## bare amorphous HfO2, F atom (bonded to Hf of the surface) of reacted HF (split into F (on Hf) and H (on O)), coverage 0.84 per nm²
HSE06 ΔSCF on r2SCAN+rVV10 geometries results
remark: its lab check passed, but had no case like this; one small patch, and a learned potential made the glass; other products may be lower
F 1s core ionization energy (relative to the vacuum level of the surface with no adsorbate, calibrated using one experimental peak): 689.58 eV

## pristine monoclinic ZrO₂(1̄11), F atom (in CF; bonded to C) of reacted CF2 (split into CF (on O and Zr) and F (on Zr)), coverage 0.75 per nm²
PBEsol ΔSCF on r2SCAN+rVV10 geometries results
remark: its lab check passed, but had no case like this; other products may be lower
F 1s core ionization energy (relative to the vacuum level of the surface with no adsorbate, calibrated using one experimental peak): 692.00 eV

## bare anatase TiO2(101), F atom (bonded to B; one of 2 alike) of intact adsorbed BF3, coverage 0.86 per nm²
HSE06 ΔSCF on r2SCAN+rVV10 geometries results
remark: its lab check passed, but had no case like this
F 1s core ionization energy (relative to the vacuum level of the surface with no adsorbate, calibrated using one experimental peak): 690.92 eV

## hydroxylated rutile SnO2(110), with 4.7 terminal OH and 4.7 bridging OH per nm², F atom (in F5W; bonded to W) of the adsorbed product of the step O-H* + WF6 → O-WF5* + HF, coverage 0.78 per nm²
HSE06 ΔSCF on r2SCAN+rVV10 geometries results
remark: its lab check passed, but had no case like this; the product may have lower forms; less sure, as electrons probably drifted into a level that the hole pulls down
F 1s core ionization energy (relative to the vacuum level of the surface with no adsorbate, calibrated using one experimental peak): 690.33 eV

## HfO₂ with an interfacial layer of SiO₂ on Si₀.₇₅Ge₀.₂₅(001) strained to match silicon, added F atom (bonded to 1 Si at 1.61 Å; 0.7 Å into the amorphous SiO2 from the Si0.75Ge0.25/SiO2 interface at the channel's lower face) at a Si dangling bond (backed by two Ge and one Si) with added F (charge 0; at the Si0.75Ge0.25/SiO2 interface at the channel's lower face) in a stack
HSE06 ΔSCF results
remark: atoms' shifts narrowly missed their lab check; one small model of the interface; the alloy is an ordered stand-in
F 1s line position on the binding-energy scale (Si₀.₇₅Ge₀.₂₅ VBM at zero, calibrated to one measured line): 685.40 eV

## clean MgO(100), F atom (bonded to 5 Mg of the surface) of reacted hexafluorobutadiene (split into C4F5 (on Mg and O) and F (on Mg)), coverage 0.71 per nm²
r2SCAN ΔSCF on r2SCAN+rVV10 geometries results
remark: its lab check passed, but had no case like this; other products may be lower
F 1s core ionization energy (relative to the vacuum level of the surface with no adsorbate, calibrated using one experimental peak): 690.34 eV

## bare β-Ga2O3(010), F atom (in F3Si; bonded to Si; one of 2 alike) of reacted SiF4 (split into F3Si (on Ga and O) and F (on Ga)), coverage 0.73 per nm²
HSE06 ΔSCF on r2SCAN+rVV10 geometries results
remark: its lab check passed, but had no case like this; the surface is metastable, as it has a lower form; other products may be lower
F 1s core ionization energy (relative to the vacuum level of the surface with no adsorbate, calibrated using one experimental peak): 693.35 eV

## F-covered Si(100)-p(2×1) with all dimers doubly occupied (one F per dimer Si), surface F atom (bonded to Si, and to Zr of the adsorbate; level with the adsorbate-free surface's top heavy atom; one of 2 alike) beside intact adsorbed ZrCl4, coverage 0.85 per nm²
r2SCAN ΔSCF on r2SCAN+rVV10 geometries results
remark: its lab check passed, but had no case like this; at best metastable, as a reacted form is lower
F 1s core ionization energy (relative to the vacuum level of the surface with no adsorbate, calibrated using one experimental peak): 692.05 eV